DFT results

transition-state theory on r2SCAN+rVV10 (no better than guessing on published processes) run on bare Pt(111) vs. methylated amorphous SiO2 standing in for SiOCH, σ(Si-CH3) = 2.8 nm⁻², σ(OH) = 1.4 nm⁻², initial uptake of tricarbonyl(trimethylenemethane)ruthenium after the inhibitor bis(dimethylamino)dimethylsilane (100 Pa; a layer with a one-molecule gap in each cell wherever it stays, which leaves SiOCH with none), precursor pressure at the surface 10 Pa (remark: this method missed its lab check on sticking probabilities; first steps on ideal surfaces, not a film's selectivity; one patch of a glass that a learned potential made; the slab may have a lower form; this approach missed its lab check on selectivity; uptake on Pt(111) may be too high; uptake on SiOCH may be too low) finished: log10 of the uptake rate on Pt(111) over that on SiOCH (150 °C) = 11.0